Calculated properties

BaSrMn2O6 (space group P-6m2) by MACE-MPA-0+D3(BJ) (machine-learned potential) (remark: not the ground state; doubtful: the cell and its end members may not have kept one structure) => mixing enthalpy with respect to P63/mmc BaMnO₃ and P63/mmc SrMnO₃ 15.01 meV atom⁻¹